Relaxed structures from a DFT study of Cl substituting for Ti at the coincidence interface of C54 TiSi2(001) with N-terminated TiN(111)

They can include metastable forms and reference structures, such as a clean host or a free molecule. Learned potentials proposed many of the starting structures, and made any amorphous part.

A slab (ClN76Si80Ti96), relaxed in r2SCAN with the first 59 atoms held:
253
Lattice="11.873 4.1324 0 2.3153 12.3972 0 0 0 33.91" pbc="T T F"
Ti 6.746 12.921 12.448
Ti 1.578 0.713 12.522
Ti 6.043 2.951 12.542
Ti 7.681 5.336 12.515
Ti 4.798 5.538 12.549
Ti 12.162 7.48 12.549
Ti 9.275 7.725 12.517
Ti 6.421 7.929 12.505
Ti 3.5 8.15 12.505
Ti 7.993 10.312 12.549
Ti 5.175 10.5 12.481
Ti 3.167 3.127 12.57
Ti 10.599 5.1 12.567
Ti 1.856 5.755 12.616
Ti 10.864 10.109 12.579
Ti 2.295 10.737 12.608
Ti 12.488 12.507 12.615
Ti 9.603 12.75 12.583
Ti 11.27 15.127 12.567
N 4.554 2.164 13.589
N 1.678 2.338 13.645
N 10.671 6.753 13.614
N 7.794 7.007 13.595
N 2.052 7.411 13.627
N 6.182 4.607 13.705
N 6.521 9.55 13.667
N 10.901 11.841 13.749
N 5.36 12.186 13.702
N 9.073 4.479 13.825
N 9.327 9.389 13.814
N 3.772 9.729 13.78
N 8.017 12.063 13.768
N 2.46 12.357 13.805
N 9.78 14.42 13.758
N 12.162 9.112 13.855
N 12.675 14.261 13.866
N 3.288 4.793 14.218
N 4.884 7.175 14.187
Si 6.691 12.444 15.05
Si 4.202 8.616 15.145
Ti 4.228 11.303 15.128
Ti 9.151 11.1 15.164
Ti 4.386 2.995 15.349
Si 9.044 5.598 15.298
Si 4.327 5.831 15.348
Ti 6.818 7.095 15.321
Ti 11.35 15.359 15.311
Si 1.913 1.937 15.376
Si 6.701 4.378 15.406
Ti 11.506 7.205 15.37
Si 9.211 8.439 15.38
Si 6.61 9.917 15.395
Si 11.436 12.152 15.444
Si 13.279 13.705 15.445
Si 9.079 14.273 15.39
Si 11.72 4.642 15.452
Ti 1.909 7.104 15.523
Si 11.635 9.757 15.483
Si 2.072 4.324 15.581
N 0.057 0.026 6.519
N 4.558 2.206 6.512
N 1.672 2.425 6.52
N 9.057 4.37 6.523
N 6.173 4.59 6.523
N 3.288 4.813 6.53
N 10.67 6.77 6.522
N 7.788 6.981 6.512
N 4.9 7.196 6.518
N 2.019 7.417 6.542
N 12.283 9.168 6.538
N 9.408 9.379 6.518
N 6.522 9.592 6.503
N 3.632 9.807 6.517
N 11.026 11.769 6.539
N 8.145 11.99 6.509
N 5.254 12.208 6.5
N 12.634 14.158 6.536
N 9.763 14.379 6.526
Ti 3.053 1.476 7.331
Ti 12.047 5.822 7.35
Ti 9.166 6.039 7.343
Ti 6.284 6.261 7.342
Ti 7.902 8.651 7.332
Ti 5.017 8.867 7.333
Ti 9.516 11.044 7.348
Ti 6.636 11.263 7.318
Ti 3.754 11.476 7.332
Ti 8.251 13.658 7.337
Ti 7.55 3.65 7.351
Ti 4.666 3.869 7.351
Ti 1.787 4.086 7.361
Ti 3.4 6.478 7.363
Ti 10.783 8.431 7.354
Ti 2.137 9.083 7.37
Ti 12.395 10.826 7.383
Ti 11.133 13.433 7.368
Ti 12.748 15.825 7.355
N 1.559 0.751 8.874
N 6.064 2.924 8.875
N 3.171 3.152 8.881
N 10.56 5.099 8.886
N 7.687 5.311 8.88
N 4.786 5.532 8.894
N 1.904 5.752 8.906
N 12.167 7.501 8.886
N 9.288 7.712 8.881
N 6.401 7.917 8.867
N 3.519 8.138 8.885
N 10.9 10.106 8.91
N 8.028 10.32 8.868
N 5.136 10.54 8.858
N 2.256 10.748 8.89
N 12.513 12.495 8.912
N 9.646 12.714 8.891
N 6.759 12.938 8.865
N 11.266 15.103 8.9
Ti 4.561 2.233 10.02
Ti 1.671 2.424 10.042
Ti 9.067 4.371 10.035
Ti 10.676 6.762 10.038
Ti 7.778 6.968 10.023
Ti 4.897 7.191 10.023
Ti 9.405 9.376 10.031
Ti 6.518 9.589 10.017
Ti 3.638 9.8 10.036
Ti 8.146 11.988 10.008
Ti 5.249 12.2 9.986
Ti 9.763 14.391 10.037
Ti 6.174 4.596 10.071
Ti 3.294 4.815 10.069
Ti 2.022 7.401 10.095
Ti 12.289 9.165 10.065
Ti 11.026 11.773 10.091
Ti 2.379 12.409 10.06
Ti 12.651 14.152 10.068
N 6.644 11.252 11.228
N 3.058 1.486 11.259
N 7.57 3.651 11.299
N 4.665 3.881 11.309
N 1.794 4.089 11.321
N 12.067 5.813 11.29
N 9.186 6.041 11.294
N 6.273 6.252 11.291
N 3.397 6.466 11.327
N 10.784 8.451 11.298
N 7.893 8.651 11.267
N 5.026 8.847 11.256
N 2.134 9.08 11.327
N 9.499 11.059 11.322
N 3.772 11.46 11.295
N 11.13 13.45 11.332
N 8.259 13.67 11.263
N 12.772 15.82 11.328
N 12.389 10.828 11.353
Ti 3.093 9.134 17.366
Ti 7.897 9.166 17.44
Si 3.074 11.861 17.433
Si 7.859 11.902 17.426
Ti 5.542 13.338 17.398
Si 7.851 3.638 17.549
Ti 10.284 5.039 17.453
Ti 5.529 5.073 17.506
Si 3.232 6.412 17.542
Si 7.987 6.454 17.548
Si 5.498 7.807 17.481
Si 10.29 10.531 17.546
Si 5.521 10.666 17.458
Ti 10.238 13.284 17.454
Si 12.642 14.76 17.515
Si 5.579 2.329 17.593
Si 0.865 2.359 17.599
Si 3.189 3.65 17.586
Si 10.262 7.752 17.576
Ti 12.716 9.169 17.666
Si 12.571 11.831 17.695
Si 3.168 10.554 19.529
Ti 0.814 0.861 19.601
Si 10.209 3.675 19.626
Si 10.354 6.419 19.646
Si 3.168 7.778 19.632
Si 7.891 7.784 19.618
Ti 5.533 9.211 19.585
Si 7.929 10.589 19.613
Si 5.454 11.921 19.599
Si 3.199 2.29 19.723
Si 5.458 3.639 19.703
Ti 3.182 5.045 19.673
Ti 7.891 5.05 19.695
Si 5.542 6.519 19.667
Ti 10.312 9.171 19.693
Si 10.202 11.902 19.679
Ti 7.855 13.286 19.668
Ti 12.624 13.333 19.671
Si 10.237 14.697 19.66
Si 0.824 3.569 19.756
Si 12.759 10.584 19.786
Si 11.461 5.509 21.704
Si 6.792 8.54 21.711
Si 2.113 8.622 21.682
Si 4.278 9.979 21.659
Ti 13.781 15.328 21.694
Ti 6.721 3.027 21.85
Si 9.13 4.4 21.836
Si 6.641 5.796 21.799
Ti 9.113 7.119 21.764
Si 11.574 8.582 21.768
Si 9.083 9.869 21.816
Ti 6.684 11.191 21.806
Si 4.296 12.488 21.768
Si 6.48 13.773 21.786
Si 11.39 14.037 21.785
Si 4.379 4.569 21.889
Si 2.023 5.447 21.878
Ti 11.468 11.228 21.873
Si 8.98 12.659 21.912
Ti 4.327 7.191 21.982
Ti 1.937 2.871 22.065
Si 4.487 2.875 23.543
Si 11.181 6.979 23.561
Si 1.811 7.151 23.566
Si 5.011 9.199 23.741
Si 11.576 4.032 23.927
Si 6.832 4.632 23.876
Si 8.987 5.738 23.934
Ti 6.796 7.28 23.935
Si 9.188 8.544 23.89
Si 1.951 9.867 23.926
Si 11.477 12.757 23.858
Si 11.65 9.786 23.979
Si 7.203 9.908 24
Si 9.134 13.88 24.003
Ti 11.409 15.438 24.017
Ti 9.361 11.216 24.061
Ti 2.873 4.794 24.262
Si 1.14 2.836 25.048
Si 5.088 5.721 25.336
Ti 3.445 7.967 25.289
Si 3.915 10.499 25.441
Ti 5.897 3.153 25.747
Si 3.446 12.753 25.801
Ti 10.567 5.33 25.871
Ti 10.766 8.519 25.93
Si 8.209 7.921 26.029
Si 12.913 12.35 26.048
Ti 10.669 13.502 26.042
Ti 7.597 5.531 26.086
Si 8.379 10.185 26.199
Ti 13.401 14.907 26.283
Si 10.862 10.957 26.464
Si 8.842 3.475 26.677
Si 8.838 12.223 26.968
Cl 4.443 2.732 27.413
Si 9.51 6.863 27.55

A slab (N76Si80Ti97), relaxed in r2SCAN with the first 59 atoms held:
253
Lattice="11.873 4.1324 0 2.3153 12.3972 0 0 0 33.91" pbc="T T F"
Ti 6.746 12.921 12.448
Ti 1.578 0.713 12.522
Ti 6.043 2.951 12.542
Ti 7.681 5.336 12.515
Ti 4.798 5.538 12.549
Ti 12.162 7.48 12.549
Ti 9.275 7.725 12.517
Ti 6.421 7.929 12.505
Ti 3.5 8.15 12.505
Ti 7.993 10.312 12.549
Ti 5.175 10.5 12.481
Ti 3.167 3.127 12.57
Ti 10.599 5.1 12.567
Ti 1.856 5.755 12.616
Ti 10.864 10.109 12.579
Ti 2.295 10.737 12.608
Ti 12.488 12.507 12.615
Ti 9.603 12.75 12.583
Ti 11.27 15.127 12.567
N 4.554 2.164 13.589
N 1.678 2.338 13.645
N 10.671 6.753 13.614
N 7.794 7.007 13.595
N 2.052 7.411 13.627
N 6.182 4.607 13.705
N 6.521 9.55 13.667
N 10.901 11.841 13.749
N 5.36 12.186 13.702
N 9.073 4.479 13.825
N 9.327 9.389 13.814
N 3.772 9.729 13.78
N 8.017 12.063 13.768
N 2.46 12.357 13.805
N 9.78 14.42 13.758
N 12.162 9.112 13.855
N 12.675 14.261 13.866
N 3.288 4.793 14.218
N 4.884 7.175 14.187
Si 6.691 12.444 15.05
Si 4.202 8.616 15.145
Ti 4.228 11.303 15.128
Ti 9.151 11.1 15.164
Ti 4.386 2.995 15.349
Si 9.044 5.598 15.298
Si 4.327 5.831 15.348
Ti 6.818 7.095 15.321
Ti 11.35 15.359 15.311
Si 1.913 1.937 15.376
Si 6.701 4.378 15.406
Ti 11.506 7.205 15.37
Si 9.211 8.439 15.38
Si 6.61 9.917 15.395
Si 11.436 12.152 15.444
Si 13.279 13.705 15.445
Si 9.079 14.273 15.39
Si 11.72 4.642 15.452
Ti 1.909 7.104 15.523
Si 11.635 9.757 15.483
Si 2.072 4.324 15.581
N 0.057 0.026 6.52
N 4.558 2.206 6.512
N 1.672 2.425 6.52
N 9.057 4.37 6.523
N 6.173 4.59 6.523
N 3.288 4.813 6.53
N 10.67 6.77 6.522
N 7.788 6.981 6.512
N 4.9 7.196 6.518
N 2.019 7.417 6.543
N 12.283 9.168 6.538
N 9.408 9.379 6.518
N 6.521 9.592 6.503
N 3.632 9.807 6.517
N 11.026 11.769 6.539
N 8.145 11.99 6.509
N 5.254 12.208 6.5
N 12.634 14.158 6.536
N 9.763 14.379 6.526
Ti 3.053 1.477 7.331
Ti 12.047 5.822 7.35
Ti 9.166 6.039 7.343
Ti 6.284 6.261 7.342
Ti 7.902 8.651 7.332
Ti 5.017 8.867 7.333
Ti 9.516 11.044 7.348
Ti 6.635 11.263 7.317
Ti 3.754 11.476 7.332
Ti 8.251 13.658 7.337
Ti 7.55 3.651 7.351
Ti 4.666 3.869 7.351
Ti 1.787 4.086 7.361
Ti 3.399 6.477 7.363
Ti 10.783 8.431 7.354
Ti 2.137 9.083 7.37
Ti 12.395 10.826 7.383
Ti 11.133 13.433 7.368
Ti 12.748 15.825 7.356
N 1.559 0.751 8.874
N 6.064 2.924 8.875
N 3.172 3.152 8.881
N 10.56 5.099 8.886
N 7.686 5.311 8.88
N 4.786 5.532 8.894
N 1.904 5.752 8.906
N 12.167 7.501 8.886
N 9.288 7.712 8.881
N 6.401 7.917 8.867
N 3.519 8.138 8.886
N 10.9 10.106 8.91
N 8.028 10.32 8.868
N 5.136 10.539 8.858
N 2.256 10.748 8.89
N 12.513 12.495 8.912
N 9.645 12.714 8.892
N 6.759 12.938 8.865
N 11.265 15.103 8.9
Ti 4.561 2.233 10.019
Ti 1.671 2.424 10.043
Ti 9.066 4.371 10.035
Ti 10.676 6.762 10.038
Ti 7.778 6.968 10.024
Ti 4.897 7.191 10.023
Ti 9.405 9.376 10.03
Ti 6.517 9.588 10.017
Ti 3.638 9.8 10.036
Ti 8.146 11.988 10.007
Ti 5.249 12.2 9.986
Ti 9.763 14.391 10.037
Ti 6.174 4.595 10.07
Ti 3.294 4.815 10.069
Ti 2.022 7.401 10.095
Ti 12.288 9.165 10.065
Ti 11.026 11.773 10.091
Ti 2.378 12.409 10.06
Ti 12.651 14.152 10.068
N 6.644 11.252 11.228
N 3.058 1.486 11.259
N 7.57 3.651 11.299
N 4.665 3.881 11.309
N 1.793 4.089 11.321
N 12.067 5.813 11.29
N 9.186 6.041 11.294
N 6.272 6.253 11.291
N 3.397 6.466 11.327
N 10.784 8.451 11.298
N 7.893 8.651 11.267
N 5.026 8.847 11.256
N 2.134 9.08 11.327
N 9.498 11.059 11.322
N 3.772 11.46 11.295
N 11.13 13.45 11.332
N 8.259 13.67 11.263
N 12.772 15.82 11.328
N 12.388 10.828 11.353
Ti 3.096 9.147 17.387
Ti 7.897 9.16 17.43
Si 7.864 11.903 17.405
Ti 5.546 13.335 17.386
Ti 10.287 5.038 17.465
Ti 5.53 5.074 17.505
Si 3.232 6.419 17.542
Si 5.499 7.812 17.487
Si 10.286 10.531 17.522
Si 5.515 10.655 17.458
Si 3.065 11.86 17.456
Ti 10.247 13.295 17.451
Si 12.652 14.769 17.524
Si 0.863 2.339 17.605
Si 5.582 2.341 17.587
Si 3.188 3.65 17.578
Si 7.856 3.646 17.557
Si 7.986 6.458 17.56
Si 10.258 7.746 17.566
Ti 12.712 9.165 17.653
Si 12.579 11.845 17.687
Ti 0.8 0.87 19.641
Si 10.323 6.433 19.647
Si 3.14 7.783 19.642
Si 7.852 7.794 19.628
Ti 5.522 9.214 19.602
Si 3.188 10.557 19.601
Si 7.94 10.58 19.569
Si 5.472 11.931 19.577
Si 10.235 11.904 19.644
Ti 7.87 13.287 19.637
Si 3.212 2.295 19.689
Si 0.819 3.577 19.745
Si 5.477 3.64 19.717
Si 10.21 3.671 19.662
Ti 3.19 5.034 19.66
Ti 7.889 5.054 19.709
Si 5.53 6.51 19.664
Ti 10.311 9.168 19.659
Si 12.747 10.578 19.748
Ti 12.626 13.34 19.674
Si 10.261 14.709 19.678
Si 11.437 5.633 21.734
Si 2.101 8.643 21.708
Si 11.552 8.585 21.749
Si 9.074 9.857 21.748
Ti 6.733 11.244 21.695
Si 4.38 12.58 21.747
Si 1.993 5.442 21.805
Si 6.598 5.776 21.807
Ti 9.069 7.124 21.772
Si 6.757 8.592 21.78
Si 4.321 9.89 21.767
Ti 11.484 11.236 21.827
Si 9.042 12.619 21.826
Si 6.567 13.863 21.753
Si 11.422 14.031 21.822
Ti 13.829 15.393 21.772
Ti 6.72 2.982 21.895
Si 9.121 4.428 21.851
Si 4.362 4.512 21.893
Ti 4.273 7.141 21.922
Ti 1.961 2.894 22.032
Si 1.886 7.093 23.52
Si 4.512 2.878 23.618
Si 11.028 7.144 23.63
Si 11.498 4.318 23.941
Si 6.916 4.588 23.872
Si 8.969 8.629 23.877
Si 4.771 8.828 23.91
Si 11.645 9.79 23.943
Si 6.862 10.029 23.936
Ti 9.375 11.174 23.939
Ti 4.355 11.385 23.938
Si 11.596 12.663 23.852
Si 8.959 5.81 23.966
Ti 6.701 7.207 23.951
Si 9.322 13.706 23.954
Si 13.758 14.277 23.994
Ti 11.404 15.491 24.041
Ti 2.724 4.719 24.206
Si 0.915 3.035 25.21
Ti 3.644 7.104 25.347
Si 5.162 5.165 25.436
Si 1.143 0.659 25.709
Ti 6.374 2.912 25.694
Si 3.57 9.612 25.726
Ti 10.543 5.613 25.921
Ti 10.525 8.72 25.927
Si 13.33 12.481 25.912
Si 7.96 8.112 26.021
Ti 11.037 13.541 26.05
Si 8.159 10.457 26.118
Ti 7.618 5.613 26.151
Si 8.557 12.74 26.177
Ti 13.58 15.299 26.285
Si 10.461 11.151 26.555
Si 8.854 3.536 26.701
Si 9.304 7.087 27.547

A slab (ClN76Si80Ti96), relaxed in r2SCAN with the first 59 atoms held:
253
Lattice="11.873 4.1324 0 2.3153 12.3972 0 0 0 33.91" pbc="T T F"
Ti 6.746 12.921 12.448
Ti 1.578 0.713 12.522
Ti 6.043 2.951 12.542
Ti 7.681 5.336 12.515
Ti 4.798 5.538 12.549
Ti 12.162 7.48 12.549
Ti 9.275 7.725 12.517
Ti 6.421 7.929 12.505
Ti 3.5 8.15 12.505
Ti 7.993 10.312 12.549
Ti 5.175 10.5 12.481
Ti 3.167 3.127 12.57
Ti 10.599 5.1 12.567
Ti 1.856 5.755 12.616
Ti 10.864 10.109 12.579
Ti 2.295 10.737 12.608
Ti 12.488 12.507 12.615
Ti 9.603 12.75 12.583
Ti 11.27 15.127 12.567
N 4.554 2.164 13.589
N 1.678 2.338 13.645
N 10.671 6.753 13.614
N 7.794 7.007 13.595
N 2.052 7.411 13.627
N 6.182 4.607 13.705
N 6.521 9.55 13.667
N 10.901 11.841 13.749
N 5.36 12.186 13.702
N 9.073 4.479 13.825
N 9.327 9.389 13.814
N 3.772 9.729 13.78
N 8.017 12.063 13.768
N 2.46 12.357 13.805
N 9.78 14.42 13.758
N 12.162 9.112 13.855
N 12.675 14.261 13.866
N 3.288 4.793 14.218
N 4.884 7.175 14.187
Si 6.691 12.444 15.05
Si 4.202 8.616 15.145
Ti 4.228 11.303 15.128
Ti 9.151 11.1 15.164
Ti 4.386 2.995 15.349
Si 9.044 5.598 15.298
Si 4.327 5.831 15.348
Ti 6.818 7.095 15.321
Ti 11.35 15.359 15.311
Si 1.913 1.937 15.376
Si 6.701 4.378 15.406
Ti 11.506 7.205 15.37
Si 9.211 8.439 15.38
Si 6.61 9.917 15.395
Si 11.436 12.152 15.444
Si 13.279 13.705 15.445
Si 9.079 14.273 15.39
Si 11.72 4.642 15.452
Ti 1.909 7.104 15.523
Si 11.635 9.757 15.483
Si 2.072 4.324 15.581
N 0.057 0.026 6.519
N 4.558 2.206 6.512
N 1.672 2.425 6.52
N 9.057 4.37 6.523
N 6.173 4.591 6.523
N 3.288 4.813 6.53
N 10.67 6.77 6.522
N 7.788 6.982 6.512
N 4.9 7.196 6.518
N 2.02 7.417 6.542
N 12.283 9.168 6.538
N 9.408 9.379 6.518
N 6.522 9.592 6.503
N 3.632 9.807 6.517
N 11.026 11.769 6.539
N 8.145 11.99 6.509
N 5.254 12.208 6.5
N 12.634 14.158 6.536
N 9.763 14.379 6.526
Ti 3.053 1.477 7.331
Ti 12.047 5.822 7.349
Ti 9.166 6.039 7.343
Ti 6.284 6.261 7.342
Ti 7.902 8.651 7.332
Ti 5.017 8.867 7.333
Ti 9.516 11.044 7.347
Ti 6.636 11.263 7.317
Ti 3.754 11.476 7.332
Ti 8.251 13.658 7.337
Ti 7.55 3.651 7.351
Ti 4.667 3.869 7.351
Ti 1.787 4.086 7.361
Ti 3.4 6.478 7.363
Ti 10.783 8.431 7.354
Ti 2.137 9.083 7.37
Ti 12.395 10.827 7.383
Ti 11.133 13.433 7.368
Ti 12.748 15.825 7.355
N 1.559 0.751 8.874
N 6.064 2.924 8.875
N 3.172 3.153 8.881
N 10.56 5.099 8.886
N 7.687 5.311 8.879
N 4.786 5.532 8.894
N 1.904 5.752 8.906
N 12.167 7.501 8.886
N 9.288 7.712 8.881
N 6.401 7.917 8.867
N 3.519 8.138 8.886
N 10.9 10.106 8.91
N 8.029 10.32 8.867
N 5.136 10.54 8.858
N 2.256 10.748 8.889
N 12.513 12.495 8.912
N 9.646 12.714 8.891
N 6.759 12.938 8.865
N 11.265 15.103 8.901
Ti 4.561 2.234 10.02
Ti 1.671 2.425 10.042
Ti 9.066 4.371 10.035
Ti 10.676 6.762 10.038
Ti 7.778 6.968 10.024
Ti 4.897 7.191 10.023
Ti 9.405 9.376 10.03
Ti 6.518 9.588 10.017
Ti 3.638 9.8 10.035
Ti 8.146 11.987 10.008
Ti 5.25 12.2 9.985
Ti 9.764 14.39 10.037
Ti 6.174 4.596 10.07
Ti 3.294 4.816 10.07
Ti 2.022 7.401 10.095
Ti 12.288 9.165 10.064
Ti 11.026 11.773 10.091
Ti 2.378 12.409 10.059
Ti 12.65 14.152 10.068
N 6.644 11.252 11.228
N 3.058 1.486 11.259
N 7.57 3.651 11.299
N 4.665 3.881 11.309
N 1.793 4.089 11.321
N 12.067 5.813 11.29
N 9.186 6.041 11.294
N 6.273 6.253 11.291
N 3.397 6.466 11.327
N 10.784 8.451 11.298
N 7.893 8.651 11.268
N 5.026 8.847 11.255
N 2.135 9.081 11.328
N 9.498 11.059 11.322
N 3.772 11.46 11.295
N 11.13 13.45 11.332
N 8.259 13.67 11.264
N 12.772 15.82 11.328
N 12.389 10.828 11.353
Ti 7.902 9.149 17.435
Ti 3.098 9.162 17.391
Si 7.86 11.882 17.386
Ti 5.544 13.333 17.391
Ti 10.242 13.293 17.443
Ti 10.29 5.028 17.479
Ti 5.532 5.078 17.486
Si 3.236 6.441 17.532
Si 5.503 7.82 17.491
Si 10.286 10.518 17.507
Si 5.515 10.651 17.477
Si 3.052 11.865 17.491
Si 12.659 14.768 17.539
Si 0.862 2.319 17.627
Si 5.58 2.347 17.553
Si 7.862 3.642 17.561
Si 3.193 3.655 17.567
Si 7.987 6.444 17.555
Si 10.263 7.724 17.575
Ti 12.711 9.164 17.653
Si 12.58 11.854 17.688
Ti 3.184 5.066 19.622
Si 5.569 6.482 19.623
Si 3.1 7.807 19.646
Si 7.919 7.772 19.64
Ti 5.514 9.196 19.633
Ti 10.318 9.172 19.649
Si 7.936 10.572 19.574
Si 5.457 11.917 19.591
Si 10.231 11.885 19.612
Ti 7.87 13.284 19.564
Ti 0.837 0.862 19.719
Si 3.196 2.33 19.682
Si 5.494 3.641 19.654
Si 10.242 3.648 19.718
Ti 7.929 5.042 19.704
Si 10.365 6.433 19.667
Si 3.185 10.577 19.659
Ti 12.601 13.338 19.687
Si 10.278 14.707 19.682
Si 0.825 3.577 19.759
Si 12.73 10.582 19.755
Si 6.581 13.801 21.637
Si 4.429 4.591 21.739
Si 6.758 8.482 21.729
Si 2.065 8.659 21.744
Si 11.621 8.707 21.717
Ti 6.702 11.213 21.716
Si 9 12.573 21.726
Si 2.068 5.63 21.832
Si 11.428 5.572 21.787
Si 6.693 5.802 21.801
Ti 4.35 7.146 21.811
Ti 9.147 7.08 21.843
Si 4.28 9.823 21.842
Si 9.08 9.832 21.754
Ti 11.448 11.306 21.83
Ti 6.688 3.011 21.85
Si 9.121 4.377 21.889
Si 11.413 13.992 21.886
Ti 13.822 15.354 21.894
Si 4.408 12.626 21.98
Ti 1.991 3.009 22.063
Si 4.311 2.925 23.408
Si 11.267 7.225 23.562
Si 1.809 7.312 23.647
Si 9.053 13.763 23.744
Si 6.888 9.758 23.806
Si 6.915 4.661 23.862
Si 4.664 8.584 23.928
Si 9.113 8.589 23.918
Si 11.581 10.006 23.899
Ti 9.153 11.156 23.918
Si 11.343 4.364 23.998
Ti 6.85 7.188 23.992
Ti 3.391 5.274 24.079
Ti 4.616 11.142 24.065
Si 11.312 12.714 24.098
Ti 11.276 15.363 24.074
Si 9.184 5.66 24.158
Si 2.127 1.335 24.275
Si 2.069 10.285 24.499
Si 1.433 3.605 24.774
Si 6.651 13.451 25.241
Ti 5.811 3.085 25.41
Si 5.433 5.601 25.584
Si 7.002 11.184 25.716
Ti 10.938 8.648 25.787
Si 3.227 12.357 25.872
Si 8.428 7.805 26.062
Si 11.081 11.199 26.134
Ti 9.135 12.922 26.058
Ti 7.812 5.209 26.209
Ti 10.348 3.808 26.422
Ti 12.284 13.466 26.354
Si 10.152 6.345 26.647
Si 10.339 15.114 26.635
Si 8.934 10.261 26.657
Cl 13.462 14.496 28.11
